Calculated properties

CaYPd6 (space group P-6m2), neutral Ca-on-Y antisite, 48-atom cell, from the pure elements by GGA-PBEsol -> formation energy 1.61 eV
Au12BiIn3 (space group Amm2), neutral In vacancy (V_In) (site 2 of 2), 32-atom simulation cell, with respect to the elemental phases by GGA-PBEsol -> formation energy 1.41 eV
PtRh4 (space group I4/m), neutral Rh vacancy (V_Rh), 30-atom cell, Pt-rich growth conditions by MACE-MPA-0 (machine-learned potential) -> formation energy 1.54 eV
AgAuIn3PdY3 (space group P3), neutral N interstitial (N_i), 27-atom simulation cell, with respect to the elemental phases by r²SCAN -> formation energy -0.19 eV